We ran HISS on a (110) film of YSc2Ni3 (thickness: approx. 9 Å) and found that its density of electronic states g(E) within roughly 0.2 eV on either side of the Fermi level is 0.434 states/eV per atom.
We ran vdW-DF3-opt2 on a (101) film of Ti2Ni (~14 Å slab cut parallel to {310} of the cubic parent structure, with Nb occupying the outermost Ti sites) and found that its density of electronic states g(E) within roughly 0.2 eV on either side of the Fermi level is 0.925 states/eV per atom.
When a CaCuAl(100) slab (Pnma) (14.0 Å thick film) is calculated with WC, the density of electronic states g(E) within roughly 0.2 eV on either side of the Fermi level is 0.451 states/eV per atom.
When a Sc2ZnGa(110) slab (Fm-3m) (7.0 Å thick film) is calculated with DFT (r2SCAN), the density of electronic states g(E) within roughly 0.2 eV on either side of the Fermi level is 0.817 states/eV per atom.
We ran r2SCAN+SOC on the (100) surface of TaVSi (P4/nmm) (8.8 Å film) and found that its density of electronic states g(E) within roughly 0.2 eV on either side of the Fermi level is 0.687 states/eV per atom.
We ran r2SCAN+SOC on a MgLa2(001) slab (Cmcm) (11.4 Å thick film) (remark: doubtful: the cells may differ in a second way, such as a distortion that only some of them made, so their differences needn't come from the stated change) and found that its density of electronic states g(E) within roughly 0.2 eV on either side of the Fermi level is 1.127 states/eV per atom.
We ran DFT (r2SCAN) on a Ti5Co7(10-10) slab (P-3m1) (8.2 Å thick film) (remark: doubtful) and found that its density of electronic states g(E) within roughly 0.2 eV on either side of the Fermi level is 1.081 states/eV per atom, its electron spin polarization in an energy window around E_F is -40.46 % and its maximum local spin moment is 1.697 Bohr magnetons.
When the (001) surface of TaRhP (Pnma) (7.1 Å film) is calculated with DFT (r2SCAN), the density of electronic states g(E) within roughly 0.2 eV on either side of the Fermi level is 0.677 states/eV per atom.
We ran DFT (r2SCAN) on a TaWO4(100) slab (Pmn2_1) (8.3 Å thick film) and found that its density of electronic states g(E) within roughly 0.2 eV on either side of the Fermi level is 0.226 states/eV per atom.
When a LaPdCuSn2(100) slab (P2_1/m) (9.1 Å thick film) is calculated with DFT (r2SCAN), the density of electronic states g(E) within roughly 0.2 eV on either side of the Fermi level is 0.604 states/eV per atom.
When IrCoPtAl (P4mm) is calculated with DFT (r2SCAN), the density of electronic states g(E) within roughly 0.2 eV on either side of the Fermi level is 0.502 states/eV per atom, the ⟨v_F⟩ is 4.351 10⁵ m/s, the electron spin polarization in an energy window around E_F is -40.65 % and the maximum local spin moment is 2.183 Bohr magnetons.
When CaMgLa2 (P4/mmm) is calculated with WC, the density of electronic states g(E) within roughly 0.2 eV on either side of the Fermi level is 1.082 states/eV per atom and the ⟨v_F⟩ is 2.535 10⁵ m/s.
We ran DFT (PBEsol) on a Ti5Co4Al(101) slab (P4/mmm) (5.7 Å thick film) and found that its density of electronic states g(E) within roughly 0.2 eV on either side of the Fermi level is 1.182 states/eV per atom, its electron spin polarization in an energy window around E_F is 7.87 % and its maximum local spin moment is 0.504 Bohr magnetons.
We ran hybrid DFT (HSE06) on a NbRuAu(100) slab (Cmcm) (4.6 Å thick film) and found that its density of electronic states g(E) within roughly 0.2 eV on either side of the Fermi level is 0.422 states/eV per atom.
When CuAl5 (P4/mmm) is calculated with DFT (PBEsol), the density of electronic states g(E) within roughly 0.2 eV on either side of the Fermi level is 0.371 states/eV per atom.
We ran DFT (r2SCAN) on the (100) surface of HfVO4 (Pmmm) (7.7 Å film) and found that its density of electronic states g(E) within roughly 0.2 eV on either side of the Fermi level is 0.128 states/eV per atom, its electron spin polarization in an energy window around E_F is 100 % and its maximum local spin moment is 1.094 Bohr magnetons.